Computed values

## corundum-type In2O3 (R-3c)
MPB, on r²SCAN with the gap of HSE06 results
minimum waveguide pitch (two guides, λ = 532 nm): 873 nm

## olivine-type Mg2SnSe4
MPB, on r²SCAN with the gap of HSE06 results
minimum waveguide pitch (two guides, λ = 532 nm): 494 nm